DFT results

[r2SCAN+rVV10] tetragonal WPbS4 [#88]: first-step gravimetric O2 capacity = 9.2 %